Simulation summary

We ran r²SCAN and r²SCAN+rVV10 on Sr3TeS2 (P-3m1) and found that its εs is 10.6.
When YCu₂ScO₂Se₂ (No. 99) is calculated with DFT-r2SCAN, the εs is 28.4.
When FeTa₂F₁₂ (No. 2) is calculated with r²SCAN+U+rVV10 and HSE06, the εs is 5.6.
We ran r²SCAN+U and HSE06 on CaNiP₂O₇ (No. 2) and found that its εs is 8.3.